r2SCAN+U gives dilithium manganese silicate (Li2MnSiO4) [No. 31] a computed Eg (nonpolar reference) of 3.70 eV.